First-principles data

| compound | symmetry | system | method | result |
|---|---|---|---|---|
| BiLuTe<sub>3</sub> | R3m, #160 | - | AMSET without the carriers' screening of phonons (r2SCAN's bands fitted to HSE06's, with spin-orbit coupling) | μ<sub>h</sub> (AMSET, 600 K) 49 cm² V⁻¹ s⁻¹; p-type PF_max (AMSET, 600 K) 10.0 μW/(cm K²); p-type Seebeck coefficient S (10¹⁹ cm⁻³, 600 K, AMSET) 155 μV/K; peak p-type ZT at 600 K with an assumed lattice thermal conductivity 0.27; hole drift mobility along the second-best axis at T = 600 K from AMSET 61 cm² V⁻¹ s⁻¹; polar optical phonon scattering rate of holes in the pure crystal at 600 K 134.4 per ps |
| Cl<sub>3</sub>IrTe<sub>6</sub> | R-3c, #167 | - | AMSET without the carriers' screening of phonons (r2SCAN's bands fitted to HSE06's, with spin-orbit coupling) | μ<sub>h</sub> (AMSET, 600 K) 11 cm² V⁻¹ s⁻¹; p-type PF_max (AMSET, 600 K) 4.0 μW/(cm K²); p-type Seebeck coefficient S (10¹⁹ cm⁻³, 600 K, AMSET) 312 μV/K; peak p-type ZT at 600 K with an assumed lattice thermal conductivity 0.17; hole drift mobility along the second-best axis at T = 600 K from AMSET 12 cm² V⁻¹ s⁻¹; polar optical phonon scattering rate of holes in the pure crystal at 600 K 246.6 per ps |
| As<sub>4</sub>MgSi<sub>2</sub>Zn | I-4, #82 | - | AMSET without the carriers' screening of phonons (r2SCAN's bands fitted to HSE06's, with spin-orbit coupling) | μ<sub>h</sub> (AMSET, 600 K) 80 cm² V⁻¹ s⁻¹; p-type PF_max (AMSET, 600 K) 26.1 μW/(cm K²); p-type Seebeck coefficient S (10¹⁹ cm⁻³, 600 K, AMSET) 354 μV/K; peak p-type ZT at 600 K with an assumed lattice thermal conductivity 0.75; hole drift mobility along the second-best axis at T = 600 K from AMSET 71 cm² V⁻¹ s⁻¹; polar optical phonon scattering rate of holes in the pure crystal at 600 K 39.7 per ps |
| alpha-CsSb | P212121 | temperature: 600, carriers: holes, doping: 19 | AMSET, without screening, in r2SCAN with spin-orbit coupling | μ<sub>h</sub> (AMSET, 600 K) 2 cm² V⁻¹ s⁻¹; p-type Seebeck coefficient S (10¹⁹ cm⁻³, 600 K, AMSET) 504 μV/K; p-type PF_max (AMSET, 600 K) 4.8 μW/(cm K²) |